Simulation summary

Task: estimate the r2SCAN meta-GGA result for Sr2Li2Ge5O13 (P-1, #2) (temperature: 300).
Answer: lattice thermal conductivity along c at 300 K by the Boltzmann equation in r2SCAN 1.59 W/(m K)

Task: estimate the r2SCAN meta-GGA result for Mg5SeS4 (R-3m, #166) (temperature: 300).
Answer: lattice thermal conductivity along c at 300 K by the Boltzmann equation in r2SCAN 4.90 W/(m K)